Relaxed structures from a DFT study of interstitial H near the interface of amorphous Al2O3 on amorphous Si3N4

They can include metastable forms and reference structures, such as a clean host or a free molecule. Learned potentials proposed many of the starting structures, and made any amorphous part.

A periodic cell (Al52HN72O78Si54, net moment 1 μB), relaxed in r2SCAN:
257
Lattice="11 0 0 0 11 0 0 0 22.616" pbc="T T T"
Si 5.778 1.099 0.178
N 6.579 2.62 0.222
O 0.094 4.718 0.21
Si 0.862 6.177 0.154
N 10.724 1.918 0.385
N 4.484 4.756 0.355
N 0.112 10.235 0.427
O 0.007 7.513 0.514
Si 10.137 8.882 0.708
Al 2.017 9.899 0.741
N 2.252 3.206 0.809
Si 5.974 4.117 0.786
Al 8.832 2.393 0.941
O 8.55 0.618 1.093
Si 3.165 1.744 1.064
N 1.973 0.612 1.334
Si 3.099 4.587 1.336
N 2.142 5.995 1.256
Si 3.208 7.323 1.421
N 6.821 9.297 1.355
Si 0.31 0.654 1.494
N 8.808 6.02 1.667
N 5.927 0.428 1.793
N 4.907 6.925 1.967
N 2.456 8.706 2.014
Si 7.508 10.775 2.019
N 9.473 9.005 2.249
N 6.456 4.579 2.363
N 4.072 1.871 2.531
Si 5.881 8.347 2.502
Si 8.744 7.456 2.634
N 8.871 3.155 2.673
Si 8.171 4.725 2.664
N 3.684 4.509 3.004
N 10.943 0.323 3.126
Si 5.137 5.436 3.113
Si 4.667 0.252 3.158
N 4.808 9.434 3.239
N 7.144 7.491 3.278
Si 3.199 8.845 3.6
Si 9.717 10.148 3.584
N 8.108 10.826 3.634
Si 3.406 2.947 3.72
H 3.402 7.338 3.732
N 1.718 2.521 3.943
N 2.943 10.942 3.888
Si 1.397 0.84 3.999
N 0.388 4.936 4.133
N 9.556 7.224 4.055
Si 8.881 3.101 4.429
N 8.434 4.989 4.437
N 5.597 0.702 4.529
N 5.679 5.722 4.736
Si 10.181 5.823 4.714
Si 7.241 6.462 4.676
Si 7.202 0.456 4.966
Si 0.735 3.566 4.968
N 10.064 9.524 5.15
N 7.677 2.209 5.266
N 4.05 2.803 5.348
N 2.596 8.875 5.262
N 10.251 2.8 5.481
N 1.182 0.305 5.64
Si 9.362 7.995 5.599
Si 2.734 10.554 5.576
Si 4.91 1.397 5.897
N 7.644 7.504 5.953
N 10.259 6.686 6.236
N 7.219 10.325 6.326
Si 10.921 10.449 6.334
Si 5.184 5.572 6.383
N 1.509 3.724 6.515
N 3.834 0.293 6.63
Si 2.914 7.873 6.557
Si 3.184 3.453 6.692
N 4.617 7.278 6.705
Si 7.191 2.936 6.783
N 9.761 0.519 7.03
N 3.787 4.978 7.039
Si 7.195 8.682 7.067
N 6.071 1.664 7.171
Si 10.055 2.181 7.16
N 6.287 4.417 7.217
N 1.841 6.742 7.292
Si 8.385 10.707 7.523
Si 0.163 6.507 7.602
N 8.811 9.006 7.638
N 0.475 9.452 7.619
N 8.641 2.911 7.793
N 3.22 8.992 7.915
N 3.517 2.538 8.123
Si 0.889 3.928 8.145
Si 3.545 0.846 8.223
Si 4.583 7.999 8.248
Si 2.947 5.835 8.263
N 0.263 2.384 8.474
N 10.705 5.074 8.496
N 6.213 8.426 8.552
Si 10.178 8.883 8.608
Si 1.844 9.672 8.652
N 2.065 0.338 8.831
Si 6.286 1.139 8.814
N 7.632 0.062 9.028
Si 6.055 4.096 9.009
N 10.656 7.382 8.982
N 2.165 4.591 9.081
N 4.793 0.502 9.373
N 3.854 6.871 9.396
Si 8.317 3.28 9.456
N 7.528 4.853 9.544
N 6.728 2.582 9.551
Si 3.286 3.427 9.6
Si 1.194 1.546 9.687
N 4.691 4.313 9.996
Si 10.595 6.049 9.969
N 9.927 9.818 9.96
Si 6.215 8.455 10.29
N 1.609 9.159 10.279
Si 8.397 10.355 10.425
N 2.353 2.452 10.636
Al 3.082 8.131 10.686
N 9.369 3.101 10.805
O 6.313 6.768 10.843
N 4.72 9.118 10.839
Si 7.674 5.756 10.886
Si 4.604 10.864 10.94
N 0.284 0.847 10.982
Al 4.574 5.815 11.036
O 9.233 6.183 10.951
Si 0.304 10.057 10.96
O 0.747 5.948 11.068
N 7.493 9.072 11.196
Si 9.85 1.626 11.556
N 8.654 0.468 11.656
O 3.271 0.104 11.937
O 3.44 6.923 11.941
N 5.687 0.459 12.12
Al 2.658 1.761 12.316
Al 9.237 4.037 12.409
O 7.653 4.969 12.408
O 10.98 9.591 12.427
O 4.966 5.171 12.773
Al 0.956 5.816 12.769
Al 7.36 0.323 12.881
Al 7.295 8.476 12.971
O 3.993 2.778 13.066
O 9.835 2.35 13.175
O 1.99 4.448 13.341
O 10.568 4.739 13.26
Al 5.36 1.785 13.432
Al 4.721 10.27 13.386
Al 4.293 7.285 13.471
O 6.153 7.253 13.47
O 1.434 1.708 13.709
O 1.151 7.209 13.712
Al 9.926 9.729 13.717
Al 6.49 5.49 13.78
O 8.875 8.271 13.786
O 7.096 1.794 13.92
Al 0.625 3.372 13.905
Al 3.689 4.41 13.922
O 3.924 8.887 13.932
O 6.61 9.863 13.886
O 8.738 10.918 14.242
O 4.48 0.618 14.482
O 3.798 6.17 14.744
Al 8.806 1.715 14.834
O 0.258 9.87 14.897
Al 0.992 0.542 15.049
O 7.891 5.941 14.997
Al 0.864 8.209 15.02
O 5.952 4.263 15.098
Al 8.813 7.399 15.368
O 8.764 3.417 15.482
O 3.395 3.68 15.637
Al 7.454 10.266 15.551
O 10.494 1.258 15.71
O 0.56 3.569 15.682
O 10.516 7.388 15.949
O 2.328 0.132 16.108
Al 7.47 4.553 16.129
Al 4.246 0.273 16.199
Al 3.079 6.774 16.2
O 2.173 8.291 16.191
O 8.103 8.758 16.305
O 8.157 0.867 16.429
O 6.019 10.702 16.439
Al 4.962 3.469 16.496
O 1.75 5.686 16.597
Al 10.077 3.571 16.651
Al 1.991 3.933 16.679
O 4.862 1.768 16.904
Al 0.164 6.29 17.18
Al 6.608 1.336 17.295
O 6.79 3.223 17.341
O 9.79 5.181 17.348
Al 2.322 9.716 17.266
Al 9.889 0.801 17.354
O 6.856 5.699 17.406
O 4.165 6.867 17.551
O 3.969 10.122 17.595
O 9.581 2.484 17.963
Al 5.883 6.999 18.026
O 4.508 4.179 18.058
O 9.521 10.184 18.087
Al 8.197 8.936 18.194
O 0.459 0.787 18.348
O 1.494 3.412 18.297
O 6.379 8.635 18.255
O 1.335 9.259 18.61
Al 5.414 10.102 18.615
O 6.704 0.391 18.838
Al 6.269 4.493 18.76
O 0.75 6.436 18.818
O 8.957 7.453 18.832
Al 3.795 6.19 19.241
Al 10.971 10.27 19.288
Al 1.464 1.906 19.392
Al 9.2 5.766 19.368
Al 9.181 3.167 19.508
O 5.539 6.106 19.535
Al 4.008 3.361 19.617
O 7.907 4.485 19.583
O 3.257 1.767 19.662
O 10.347 4.453 19.785
Al 1.117 4.815 19.912
O 2.966 4.81 19.948
O 3.119 7.675 19.919
Al 1.289 7.796 19.858
O 5.686 3.435 20.166
O 7.915 9.415 20.178
O 4.54 10.119 20.163
Al 7.88 0.295 20.283
O 8.111 2.084 20.366
O 10.853 8.762 20.413
O 9.754 0.223 20.456
Al 9.198 8.162 20.614
O 1.373 0.513 20.673
Al 3.31 0.316 20.918
O 1.073 3.135 20.907
O 9.074 6.436 21.089
Al 7.173 3.38 21.201
O 1.152 6.31 21.169
Al 4.062 8.639 21.153
Al 10.915 0.506 21.682
O 5.827 8.043 21.66
O 6.711 0.073 21.769
O 2.84 9.755 21.841
Al 7.055 9.261 22.078
O 8.73 3.745 22.276
O 6.78 5.302 22.347
O 8.839 8.736 22.318
N 4.145 1.195 22.366
Al 8.649 5.498 22.523
O 3.683 7.422 22.451
Si 0.788 3.246 22.553
Al 5.273 6.478 22.556

A periodic cell (Al52HN72O78Si54, charge +1), relaxed in r2SCAN:
257
Lattice="11 0 0 0 11 0 0 0 22.616" pbc="T T T"
Si 0.858 6.193 0.126
Si 5.834 1.132 0.207
N 6.616 2.671 0.204
O 0.093 4.735 0.225
N 4.529 4.823 0.261
N 10.727 1.911 0.403
N 0.129 10.225 0.439
O 0.008 7.512 0.509
Si 6.003 4.181 0.737
Si 10.135 8.882 0.71
Al 2.007 9.899 0.743
N 2.262 3.217 0.753
Al 8.793 2.349 0.942
O 8.598 0.547 1.087
Si 3.167 1.746 1.052
Si 3.121 4.611 1.16
N 2.191 6.028 1.169
N 1.976 0.615 1.342
Si 3.302 7.325 1.383
N 6.889 9.133 1.364
Si 0.303 0.648 1.506
N 8.758 6.016 1.663
N 6.059 0.582 1.798
N 2.482 8.678 2.014
Si 7.488 10.699 1.972
N 6.397 4.626 2.341
N 9.508 8.967 2.263
N 4.673 6.997 2.386
N 4.056 1.938 2.526
Si 5.854 8.356 2.513
Si 8.644 7.476 2.613
N 8.826 3.14 2.667
Si 8.141 4.717 2.661
Si 4.884 0.409 3.042
N 3.565 4.552 3.026
N 10.916 0.311 3.138
N 4.828 9.586 3.123
Si 5.155 5.51 3.169
N 7.07 7.459 3.327
H 2.794 5.126 3.415
Si 3.185 9.293 3.456
Si 9.692 10.116 3.583
N 8.084 10.77 3.621
Si 3.347 2.867 3.754
N 2.867 10.971 3.885
Si 1.321 0.827 4.049
N 1.666 2.506 3.967
N 0.438 4.969 4.144
N 9.438 7.193 4.061
Si 8.85 3.088 4.43
N 8.438 4.947 4.438
N 5.609 0.731 4.54
Si 10.175 5.828 4.691
Si 7.266 6.438 4.709
N 5.709 5.642 4.788
Si 7.215 0.43 4.962
Si 0.706 3.575 4.992
N 2.745 8.803 5.105
N 10.047 9.495 5.151
N 7.679 2.184 5.287
N 4.021 2.787 5.35
N 10.231 2.811 5.485
Si 9.326 7.979 5.612
Si 2.733 10.502 5.593
N 1.173 0.24 5.673
Si 4.909 1.389 5.909
N 7.627 7.471 6.002
N 10.263 6.682 6.211
N 7.2 10.308 6.33
Si 10.883 10.418 6.349
Si 5.207 5.539 6.425
N 1.497 3.714 6.521
Si 2.947 7.839 6.479
N 3.824 0.285 6.621
Si 3.168 3.442 6.708
N 4.635 7.253 6.704
Si 7.186 2.913 6.806
N 9.737 0.511 7.022
N 3.781 4.965 7.034
Si 7.173 8.669 7.088
N 6.057 1.65 7.187
Si 10.038 2.172 7.172
N 1.844 6.732 7.23
N 6.284 4.389 7.257
Si 8.364 10.696 7.53
Si 0.167 6.502 7.58
N 8.794 8.996 7.648
N 0.449 9.43 7.62
N 8.629 2.892 7.818
N 3.187 8.987 7.829
N 3.505 2.527 8.129
Si 3.532 0.833 8.225
Si 0.872 3.92 8.151
Si 2.933 5.838 8.247
Si 4.557 8.003 8.236
N 0.253 2.372 8.475
N 10.69 5.069 8.477
N 6.183 8.431 8.562
Si 10.161 8.863 8.617
Si 1.827 9.652 8.633
N 2.05 0.321 8.818
Si 6.271 1.122 8.831
N 7.619 0.047 9.037
Si 6.046 4.075 9.044
N 10.675 7.368 8.97
N 2.153 4.593 9.07
N 4.775 0.483 9.376
N 3.821 6.885 9.383
Si 8.303 3.262 9.483
N 6.714 2.56 9.578
Si 3.267 3.427 9.604
N 7.513 4.831 9.581
Si 1.185 1.529 9.686
N 4.67 4.312 10.007
Si 10.585 6.039 9.961
N 9.916 9.795 9.969
Si 6.192 8.447 10.301
N 1.607 9.145 10.265
Si 8.387 10.339 10.434
N 2.337 2.447 10.632
Al 3.067 8.117 10.704
N 9.364 3.092 10.821
O 6.294 6.757 10.849
N 4.698 9.108 10.848
Si 7.669 5.758 10.906
O 9.221 6.205 10.935
Si 4.585 10.853 10.948
N 0.276 0.831 10.98
Si 0.3 10.041 10.959
Al 4.575 5.804 11.058
O 0.731 5.927 11.065
N 7.477 9.06 11.203
Si 9.846 1.612 11.563
N 8.648 0.457 11.659
O 3.254 0.105 11.937
O 3.44 6.906 11.954
N 5.678 0.446 12.122
Al 2.649 1.761 12.316
Al 9.226 4.02 12.43
O 7.664 4.991 12.442
O 10.981 9.575 12.428
O 4.97 5.159 12.8
Al 0.943 5.812 12.769
Al 7.355 0.318 12.885
Al 7.294 8.472 12.983
O 3.984 2.775 13.074
O 9.827 2.34 13.186
O 1.984 4.449 13.349
O 10.56 4.734 13.268
Al 5.353 1.778 13.425
Al 4.728 10.261 13.398
Al 4.288 7.283 13.489
O 6.149 7.253 13.481
O 1.429 1.711 13.708
O 1.158 7.205 13.707
Al 9.932 9.723 13.722
Al 6.484 5.499 13.818
O 8.871 8.269 13.805
O 7.089 1.796 13.916
Al 0.618 3.37 13.908
Al 3.678 4.407 13.93
O 3.912 8.886 13.938
O 6.608 9.861 13.896
O 8.739 10.914 14.243
O 4.487 0.613 14.488
Al 8.802 1.718 14.832
O 3.818 6.17 14.778
O 0.272 9.865 14.897
Al 0.994 0.54 15.043
Al 0.887 8.204 15.019
O 7.857 5.973 15.082
O 5.953 4.282 15.156
Al 8.815 7.421 15.4
O 8.746 3.429 15.487
Al 7.46 10.265 15.556
O 10.497 1.26 15.703
O 0.546 3.572 15.686
O 3.385 3.675 15.651
O 10.528 7.396 15.953
O 2.331 0.138 16.106
Al 4.247 0.269 16.201
Al 7.466 4.573 16.18
Al 3.102 6.765 16.239
O 2.195 8.28 16.202
O 8.099 8.771 16.331
O 8.16 0.869 16.424
Al 4.944 3.464 16.497
O 6.023 10.688 16.457
Al 10.062 3.58 16.647
O 1.754 5.681 16.586
Al 1.971 3.928 16.678
O 4.875 1.766 16.904
Al 0.171 6.294 17.177
Al 9.905 0.805 17.346
Al 6.617 1.312 17.292
Al 2.32 9.723 17.259
O 6.824 3.193 17.358
O 9.779 5.193 17.351
O 6.808 5.675 17.568
O 4.155 6.819 17.648
O 3.969 10.114 17.591
O 9.595 2.488 17.963
O 4.548 4.165 18.091
O 9.551 10.188 18.056
Al 5.849 6.973 18.22
Al 8.199 8.953 18.214
O 1.496 3.429 18.312
O 6.359 8.608 18.304
O 0.478 0.797 18.353
O 1.331 9.264 18.598
Al 5.417 10.108 18.609
Al 6.31 4.324 18.74
O 6.71 0.389 18.84
O 0.825 6.434 18.796
O 8.97 7.444 18.816
Al 3.657 6.211 19.282
Al 10.966 10.276 19.271
Al 1.47 1.902 19.403
Al 9.176 5.762 19.353
Al 9.218 3.145 19.524
Al 4.014 3.361 19.639
O 7.91 4.457 19.608
O 3.26 1.784 19.678
O 10.341 4.473 19.767
O 5.371 6.148 19.836
Al 1.274 7.821 19.846
Al 1.1 4.797 19.886
O 2.946 4.784 19.988
O 3.087 7.716 19.986
O 7.994 9.439 20.093
O 4.524 10.17 20.149
O 5.696 3.415 20.19
Al 7.896 0.284 20.286
O 9.788 0.246 20.446
O 8.124 2.075 20.364
O 10.862 8.774 20.407
Al 9.21 8.171 20.596
O 1.407 0.522 20.702
Al 3.326 0.346 20.939
O 1.022 3.129 20.901
O 1.139 6.307 21.147
O 9.082 6.441 21.078
Al 7.225 3.393 21.201
Al 4.107 8.707 21.152
O 5.917 8.096 21.446
Al 10.933 0.498 21.689
O 6.742 0.064 21.782
Al 5.354 6.346 21.806
O 2.886 9.764 21.886
Al 7.067 9.242 22.149
O 6.837 5.267 22.219
O 8.79 3.726 22.27
O 8.871 8.769 22.28
N 4.184 1.215 22.39
Si 0.755 3.244 22.544
Al 8.726 5.477 22.515
O 3.927 7.435 22.473

A periodic cell (Al52HN72O78Si54, charge +1), relaxed in r2SCAN:
257
Lattice="11 0 0 0 11 0 0 0 22.616" pbc="T T T"
Si 0.876 6.192 0.134
Si 5.835 1.135 0.212
N 6.617 2.676 0.214
O 0.105 4.735 0.234
N 4.519 4.835 0.267
N 10.73 1.921 0.4
N 0.127 10.23 0.433
O 0.017 7.514 0.51
Si 5.993 4.19 0.748
Si 10.139 8.884 0.702
Al 2.004 9.895 0.75
N 2.273 3.219 0.784
Al 8.792 2.359 0.936
O 8.612 0.556 1.093
Si 3.169 1.74 1.062
N 2.175 6.021 1.216
N 1.97 0.612 1.346
Si 3.145 4.605 1.265
Si 3.297 7.313 1.406
N 6.901 9.126 1.365
Si 0.297 0.653 1.498
N 8.781 6.031 1.667
N 6.075 0.575 1.797
N 2.476 8.676 2.025
Si 7.501 10.694 1.967
N 6.417 4.65 2.34
N 9.508 8.987 2.255
N 4.689 6.993 2.383
N 4.049 1.884 2.536
Si 5.856 8.344 2.506
Si 8.13 4.738 2.645
Si 8.656 7.493 2.614
N 8.834 3.162 2.672
Si 4.896 0.399 3.034
N 3.647 4.495 2.981
N 10.916 0.329 3.137
N 4.833 9.58 3.122
Si 5.084 5.455 3.162
N 7.092 7.479 3.338
H 0.948 5.326 3.46
Si 3.19 9.288 3.457
Si 9.7 10.13 3.577
N 8.091 10.776 3.623
Si 3.392 2.934 3.713
N 2.86 10.956 3.889
Si 1.341 0.826 4.024
N 1.685 2.514 3.951
N 9.513 7.225 4.038
N 0.332 4.918 4.155
Si 8.829 3.088 4.419
N 8.424 4.97 4.445
N 5.61 0.724 4.539
Si 10.04 5.821 4.726
Si 7.186 6.457 4.71
N 5.677 5.638 4.786
Si 7.212 0.425 4.958
Si 0.739 3.495 5.012
N 2.739 8.802 5.111
N 10.056 9.507 5.15
N 7.678 2.187 5.29
N 4.025 2.792 5.345
N 10.217 2.874 5.497
Si 9.333 7.995 5.603
Si 2.724 10.505 5.59
N 1.171 0.267 5.667
Si 4.9 1.389 5.898
N 7.628 7.477 5.987
N 10.229 6.652 6.222
N 7.2 10.307 6.327
Si 10.888 10.436 6.344
Si 5.193 5.536 6.426
N 1.503 3.728 6.516
Si 2.948 7.842 6.481
N 3.819 0.284 6.619
Si 3.183 3.443 6.701
N 4.633 7.252 6.709
Si 7.175 2.914 6.81
N 9.732 0.528 7.008
N 3.775 4.966 7.049
Si 7.173 8.67 7.083
N 6.05 1.649 7.184
Si 10.027 2.185 7.187
N 1.836 6.731 7.223
N 6.277 4.391 7.259
Si 8.365 10.699 7.521
Si 0.162 6.498 7.582
N 8.803 8.996 7.629
N 0.45 9.442 7.614
N 8.618 2.899 7.823
N 3.186 8.985 7.834
N 3.496 2.529 8.128
Si 3.531 0.834 8.222
Si 0.871 3.926 8.158
Si 4.556 8.004 8.241
Si 2.927 5.843 8.252
N 0.254 2.377 8.47
N 10.685 5.07 8.481
N 6.186 8.428 8.559
Si 10.164 8.869 8.61
Si 1.828 9.655 8.633
N 2.049 0.324 8.818
Si 6.267 1.119 8.827
N 7.618 0.045 9.029
Si 6.04 4.075 9.046
N 10.675 7.373 8.963
N 2.147 4.598 9.075
N 4.773 0.484 9.374
N 3.815 6.886 9.385
Si 8.293 3.263 9.491
N 6.707 2.557 9.577
Si 3.263 3.429 9.604
N 7.505 4.83 9.586
Si 1.185 1.53 9.688
N 4.665 4.312 10.01
Si 10.577 6.049 9.963
N 9.912 9.797 9.962
Si 6.191 8.448 10.3
N 1.601 9.147 10.263
Si 8.383 10.34 10.43
N 2.33 2.452 10.633
Al 3.064 8.12 10.707
N 9.361 3.096 10.823
O 6.29 6.759 10.849
N 4.696 9.109 10.84
Si 7.666 5.762 10.908
O 9.21 6.228 10.923
Si 4.58 10.854 10.949
N 0.269 0.833 10.974
Si 0.295 10.043 10.956
Al 4.572 5.804 11.061
O 0.722 5.936 11.066
N 7.476 9.061 11.202
Si 9.841 1.614 11.562
N 8.641 0.462 11.651
O 3.246 0.111 11.924
O 3.436 6.907 11.955
N 5.675 0.443 12.124
Al 2.649 1.764 12.316
Al 9.222 4.012 12.441
O 7.667 4.995 12.443
O 10.971 9.579 12.423
O 4.971 5.163 12.801
Al 0.941 5.815 12.77
Al 7.355 0.32 12.885
Al 7.299 8.471 12.983
O 3.984 2.778 13.073
O 9.821 2.337 13.184
O 1.986 4.455 13.349
O 10.56 4.731 13.265
Al 5.351 1.778 13.428
Al 4.743 10.258 13.408
Al 4.29 7.281 13.489
O 6.151 7.254 13.48
O 1.428 1.714 13.708
O 1.151 7.21 13.706
Al 9.934 9.721 13.728
Al 6.487 5.501 13.822
O 8.873 8.268 13.807
O 7.088 1.798 13.914
Al 0.625 3.375 13.912
Al 3.679 4.41 13.934
O 3.914 8.886 13.929
O 6.611 9.861 13.895
O 8.74 10.915 14.239
O 4.483 0.614 14.488
Al 8.803 1.718 14.836
O 3.817 6.172 14.779
O 0.276 9.866 14.896
Al 0.996 0.542 15.046
Al 0.889 8.204 15.024
O 7.86 5.973 15.082
O 5.954 4.284 15.155
Al 8.817 7.421 15.404
O 8.749 3.43 15.487
Al 7.463 10.267 15.558
O 10.498 1.261 15.705
O 0.549 3.576 15.688
O 3.386 3.678 15.653
O 10.53 7.396 15.957
O 2.333 0.139 16.107
Al 4.25 0.271 16.204
Al 7.467 4.574 16.184
Al 3.105 6.767 16.244
O 2.2 8.284 16.202
O 8.1 8.773 16.331
O 8.162 0.869 16.424
O 6.024 10.693 16.447
Al 4.946 3.467 16.502
O 1.756 5.684 16.593
Al 10.065 3.578 16.651
Al 1.974 3.931 16.683
O 4.876 1.769 16.903
Al 0.17 6.295 17.183
Al 9.907 0.806 17.35
Al 6.617 1.313 17.293
Al 2.324 9.725 17.264
O 6.823 3.195 17.36
O 9.78 5.193 17.352
O 6.808 5.678 17.565
O 4.159 6.823 17.648
O 3.973 10.119 17.596
O 9.592 2.487 17.966
O 4.548 4.166 18.093
O 9.551 10.189 18.058
Al 5.853 6.975 18.224
Al 8.199 8.955 18.217
O 1.496 3.425 18.311
O 6.36 8.612 18.303
O 0.481 0.798 18.351
O 1.332 9.263 18.598
Al 5.414 10.107 18.624
Al 6.309 4.332 18.746
O 6.709 0.39 18.841
O 0.812 6.435 18.805
O 8.968 7.445 18.815
Al 3.663 6.213 19.283
Al 10.969 10.278 19.273
Al 1.475 1.904 19.404
Al 9.183 5.762 19.356
Al 9.215 3.145 19.528
Al 4.016 3.363 19.646
O 7.913 4.461 19.608
O 3.264 1.784 19.68
O 10.344 4.468 19.772
O 5.376 6.147 19.832
Al 1.102 4.799 19.901
Al 1.275 7.821 19.851
O 2.946 4.787 19.981
O 3.088 7.717 19.983
O 7.989 9.438 20.097
O 5.698 3.417 20.192
O 4.522 10.165 20.16
Al 7.895 0.288 20.293
O 9.786 0.249 20.444
O 8.122 2.08 20.375
O 10.862 8.776 20.408
Al 9.211 8.173 20.595
O 1.405 0.524 20.698
Al 3.326 0.346 20.946
O 1.041 3.135 20.909
O 9.089 6.444 21.076
Al 7.221 3.404 21.211
O 1.15 6.307 21.154
Al 4.096 8.702 21.165
O 5.898 8.09 21.465
Al 10.933 0.508 21.686
O 6.746 0.064 21.787
Al 5.326 6.334 21.831
O 2.875 9.766 21.888
Al 7.062 9.236 22.147
O 6.836 5.271 22.218
O 8.79 3.738 22.278
O 8.871 8.765 22.279
N 4.185 1.209 22.394
Al 8.717 5.489 22.514
O 3.892 7.431 22.48
Si 0.782 3.248 22.557
